Computed values

Q: What does r2SCAN give for MgTi$_4$Se$_8$ (C2/m)?
A: The nearest-neighbour bond length d(Ti–Se) is 2.52 Å and the nearest-neighbour bond length d(Mg–Se) is 2.69 Å.

Q: What does r2SCAN+rVV10 give for chalcopyrite AgInSe$_2$ (I$\bar{4}$2d)?
A: The centroid of the occupied Se 4p PDOS (E$_{VBM}$ = 0) is -2.85 eV.

Task: estimate the r2SCAN shifted to the HSE06 gap result for beta-Li$_5$AlO$_4$.
Answer: refractive index along the a axis at 589 nm 1.60, RI at 589 nm (along b) 1.63 and refractive index n$_c$ at 589 nm 1.60

Task: estimate the r2SCAN result for BaZn$_2$Ge$_2$ (I4/mmm).
Answer: mean net atomic charge of Ba from Bader analysis 1.24 e, mean net atomic charge of Zn from Bader analysis 0.13 e and mean net atomic charge of Ge from Bader analysis -0.75 e

Task: estimate the r2SCAN result for G-phase Zr$_6$Co$_7$Al$_{16}$.
Answer: average volume per atom 14.9 Å3/atom

Q: What does r2SCAN give for Rh2Zn13 (P-1)?
A: The EFG tensor eigenvalue V$_{zz}$ for Rh is -1.49 ×10²¹ V/m² and the (V$_{xx}$ − V$_{yy}$)/V$_{zz}$ at the Rh site is 0.65.

Task: estimate the r2SCAN result for ZrTi3In2N2 (P3m1).
Answer: n(In 5p) per atom summed over filled states 2.3, occupied In 5p band center relative to the Fermi level -3.14 eV, n(N 2p) per atom summed over filled states 4.1 and occupied N 2p band center relative to the Fermi level -5.57 eV

Q: What does r2SCAN give for Sr$_4$IrGa$_3$ (Pmm2)?
A: The optical reflectivity R at 450 nm is 45 %, the optical reflectivity R at 550 nm is 47 %, the optical reflectivity R at 633 nm is 44 % and the optical reflectivity R at 650 nm is 44 %.

Q: What does r2SCAN give for Sr$_3$Cu$_2$P$_4$ (C2/m)?
A: The enthalpy of formation is -0.91 eV per atom.

Task: estimate the r2SCAN+U result for CsNiOs2O8 (P-1).
Answer: average volume per atom 17.4 Å3/atom

Q: What does r2SCAN give for ordered Sr$_{0.5}$Ca$_{0.5}$Hf$_{0.5}$Ti$_{0.5}$O$_3$ (F$\bar{4}$3m)?
A: The ⟨V$_{Bader}$⟩(Sr) is 16.2 Å³, the ⟨V$_{Bader}$⟩(Ca) is 13.1 Å³, the ⟨V$_{Bader}$⟩(Hf) is 9.4 Å³, the ⟨V$_{Bader}$⟩(Ti) is 6.5 Å³ and the ⟨V$_{Bader}$⟩(O) is 13.6 Å³.

Task: estimate the r2SCAN result for MnFeIr$_4$Ga$_2$ (P4/mmm).
Answer: theoretical energy gap 0.00 eV

Q: What does r2SCAN shifted to the HSE06 gap give for zircon (ZrSiO$_4$)?
A: The direct absorption edge (α = 1 μm⁻¹) is 6.77 eV, the theoretical E$_{onset}$ − E$_g$ is 0.32 eV, the direct absorption edge (α = 10 μm⁻¹) is 6.87 eV, the direct optical absorption coefficient α at λ = 589 nm is 0.00 per μm and the ideal PCE at 0.5 μm absorber thickness (direct transitions only) is 0.0 %.

Q: What does r2SCAN give for YbFe$_6$Ge$_6$ (P6/mmm)?
A: The abs. cross section per particle volume (small sphere in water, 400–700 nm) is 12 μm²/μm³ and the abs. cross section per particle volume (small sphere in water, 700–1350 nm) is 4.4 μm²/μm³.

Task: estimate the r2SCAN result for Fe$_2$IrB (Cmcm).
Answer: mean net atomic charge of Fe from Bader analysis 0.54 e, mean net atomic charge of Ir from Bader analysis -0.69 e and mean net atomic charge of B from Bader analysis -0.40 e

Q: What does r2SCAN+rVV10 give for Sn$_6$PTe$_3$Se$_2$ (C2/m)?
A: The theoretical energy gap is 0.00 eV.